| crystal | space group | case | functional | remark | result |
|---|---|---|---|---|---|
| LuNi₅ | P6/mmm | -2.4% (112̄0) biaxial strain | WC | - | density of states N(E) averaged over approximately EF ± 0.2 eV 1.040 states/eV per atom; spin polarization near EF -15.37 %; highest spin moment of any atom 0.309 μB |
| Fe₂IrPd | P4/mmm | - | DFT-LDA | not the ground state | density of states N(E) averaged over approximately EF ± 0.2 eV 1.155 states/eV per atom; average electron speed at the Fermi level 2.992 10⁵ m/s; spin polarization near EF 4.02 %; highest spin moment of any atom 2.650 μB |